Simulation summary

| crystal | system | method | remark | decadic logarithm of the reactive sticking coefficient at 300 °C in the absence of blocking by the layer |
|---|---|---|---|---|
| elementary step H₂O* → OH* + H* on Mo(110) precovered with 2.3 cyclopentadienyl groups per nm² | 1.75 nm² cell | harmonic transition-state theory on rev-vdW-DF2 | this method missed its lab check on clean surfaces' barriers; any barrier to entering the layer is left out | -0.1 |
| reaction Ru(C2H5)Cp(CO)2* → Ru(C2H4)Cp(CO)2* + H* on Ru(0001) precovered with 5.0 O per nm² | 1.59 nm² cell | harmonic transition-state theory on RPBE//rev-vdW-DF2 | may be too fast, as any rise to the separated fragments isn't counted | -19.8 |